DFT results

Within DFT (r2SCAN), ordered BaMgSn0.5Si0.5 (P4mm) is found to have a bulk modulus of 34 GPa.

Cs4IrO4 (C2/m) was studied in DFT (r2SCAN), where its bulk modulus equals 27 GPa.

Pd4SnTiZn2 (P4/mmm) was studied in DFT (r2SCAN), where its bulk modulus equals 154 GPa.

Co4Ti5W (P4/mmm) was studied in DFT (r2SCAN), where its bulk modulus equals 166 GPa.

BaO8S2V (R-3) was studied in r2SCAN+U, where its bulk modulus equals 59 GPa.

Ba2RhZrO6 (Fm-3m) was studied in DFT (r2SCAN), where its bulk modulus equals 171 GPa.

zinc-blende Ge0.5Si0.5 was studied in DFT (r2SCAN), where its bulk modulus equals 84 GPa.

Within r2SCAN+U, CaLa2Mn3O9 (P-3c1) is found to have a bulk modulus of 181 GPa.

AlMg2Pd (P6_3/mmc) was studied in DFT (r2SCAN), where its bulk modulus equals 81 GPa.

Within DFT (r2SCAN), LaCo2Al5 (Immm) is found to have a bulk modulus of 97 GPa.

Within DFT (r2SCAN), Sr2YRh4Sb3 (P-4m2) is found to have a bulk modulus of 98 GPa.

Within DFT (r2SCAN), Ga2Ir2LaSr (P-3m1) is found to have a bulk modulus of 84 GPa.

parkerite-type Bi2Rh3S2 was studied in DFT (r2SCAN), where its bulk modulus equals 70 GPa.

Within DFT (r2SCAN), MgO4ZnZr (Imma) is found to have a bulk modulus of 153 GPa.

Within DFT (r2SCAN), Ca2HfNbAs4 (P2/m) is found to have a bulk modulus of 83 GPa.

Within DFT (r2SCAN), Mo3V2W4 (P-3m1) is found to have a bulk modulus of 279 GPa.